When a surface Ti atom (bonded to 5 N, and to Cl of the adsorbate; level with the adsorbate-free surface's top heavy atom; one of 4 alike) beside intact adsorbed TaCl5 on bare (100) face of TiN (adsorbed at a surface density of 0.86 × 10¹⁴ per cm²) is calculated with r2SCAN ΔSCF on r2SCAN+rVV10 geometries (remark: its lab check passed, but had no case like this; its calibration, in a metal, may not carry over), the core-level Ti 2p3/2 binding energy (from the Fermi level, calibrated to one measured line) is 454.93 eV.

We ran r2SCAN ΔSCF on r2SCAN+rVV10 geometries on a Ti atom (bonded to 4 Cl, and to O of the surface) of intact adsorbed TiCl4 on Ir(111), with a quarter layer of O in fcc hollows (2×2) (coverage 0.98 per nm²) (remark: its lab check passed, but had no case like this; its calibration, in a metal, may not carry over; less sure for a transition metal in a compound) and found that its core-level Ti 2p3/2 binding energy (from the Fermi level, calibrated to one measured line) is 455.79 eV.

We ran LAK ΔSCF on r2SCAN geometries on a Ti atom (bonded to 1 O at 2.05 Å and 5 N at 2.06 to 2.15 Å; in the electrode's outer plane against the amorphous HfO2) in a stack of a-HfO₂/a-SiO₂ capacitor with TiN(001) top and bottom electrodes and an extra 1.7 O atoms per nm² (remark: atoms' shifts narrowly missed their lab check; one small model of the interface) and found that its core-level Ti 2p3/2 binding energy (from the Fermi level, calibrated to one measured line) is 455.25 eV and its core-level Ti 2p binding-energy shift (relative to the mean line inside the electrode) is 0.25 eV.

When a surface Ti atom (bonded to 7 Si, and to N of the adsorbate; 0.2 Å above the adsorbate-free surface's top heavy atom; one of 2 alike) beside reacted Sn(NMe2)4 (split into C2H6NSn (on Si and Ti), 2 × C2H6N (on Ti) and C2H6N (on Si)) on bare C54-TiSi2(001) (coverage 0.64 per nm²) is calculated with RPBE ΔSCF on r2SCAN+rVV10 geometries (remark: its lab check passed, but had no case like this; the thin slab distorts; the surface is metastable, as it has a lower form; its calibration, in a metal, may not carry over; other products may be lower), the core-level Ti 2p3/2 binding energy (from the Fermi level, calibrated to one measured line) is 454.14 eV.

When a Ti atom (bonded to 1 O at 1.97 Å and 5 N at 2.08 to 2.18 Å; 4.2 Å from the defect's centre; in the electrode's outer plane) at H on O's site (2.0 Å into the monoclinic ZrO2(010) from the electrode's outer plane) in a stack of monoclinic ZrO₂(010) sandwiched between TiN(001) electrodes with an excess of 5.5 O atoms/nm² is calculated with PBEsol ΔSCF on r2SCAN geometries (remark: atoms' shifts narrowly missed their lab check; one small model of the interface; includes a wider rearrangement of the stack; atoms move off their sites), the core-level Ti 2p3/2 binding energy (from the Fermi level, calibrated to one measured line) is 456.15 eV, the core-level Ti 2p binding-energy shift (relative to the mean line inside the electrode without the defect) is 0.66 eV, the initial-state part of the Ti 2p shift (relative to the mean line inside the electrode without the defect) is 0.62 eV and the final-state (screening) part of the Ti 2p shift (relative to the mean line inside the electrode without the defect) is 0.04 eV.

When the clean (001) face of TiO₂ in the anatase structure is calculated with PBEsol ΔSCF on r2SCAN+rVV10 geometries (remark: the real surface's full reconstruction is left out; the substrate's Ti line converged slowly; its calibration, in a metal, may not carry over), the core-level Ti 2p3/2 binding energy (interior line, about 4 Å deep, from the vacuum level, calibrated to one measured line) is 462.51 eV.

We ran LAK ΔSCF on r2SCAN geometries on a Ti atom (bonded to 3 N at 2.05 to 2.10 Å, 1 O at 2.31 Å and 1 Zr at 3.46 Å; in the electrode's outer plane that the polarization points towards) in a stack of TiN(111)/orthorhombic Hf₀.₅Zr₀.₅O₂/TiN(111) stack (remark: atoms' shifts narrowly missed their lab check; one small model of the interface; the stack's own moments are left out) and found that its core-level Ti 2p3/2 binding energy (from the Fermi level, calibrated to one measured line) is 454.40 eV and its core-level Ti 2p binding-energy shift (relative to the mean line inside the electrode) is -0.58 eV.

When a Ti atom (bonded to 4 N at 1.90 to 2.22 Å and 2 O at 2.02 to 2.31 Å; 2.6 Å from the defect's centre; in the electrode's outer plane) at an N vacancy (in the electrode's outer plane) in a stack of monoclinic HfO₂(010) sandwiched between TiN(001) electrodes with an excess of 7.5 O atoms/nm² is calculated with LAK ΔSCF on r2SCAN geometries (remark: atoms' shifts narrowly missed their lab check; one small model of the interface; includes a wider rearrangement of the stack; atoms move off their sites), the core-level Ti 2p3/2 binding energy (from the Fermi level, calibrated to one measured line) is 455.93 eV and the core-level Ti 2p binding-energy shift (relative to the mean line inside the electrode without the defect) is 0.91 eV.